{"compound": "individual Ir ad-atom on Ir(111) whose topmost layer has one in four atoms replaced by Sn", "method": "r2SCAN+rVV10", "remark": "the added element's arrangement is assumed", "shortest distance to an Ir atom at the transition state of the lowest-barrier hop [Å]": 2.37, "perpendicular height at the transition state for the most favourable hop, referenced to the clean surface's highest atom [Å]": 1.48, "QTAIM (Bader) charge at the saddle point of the lowest-barrier hop [e]": -0.33, "abs(μ_spin) on the adatom (Hirshfeld, easiest-hop saddle) [μ_B]": 0.58}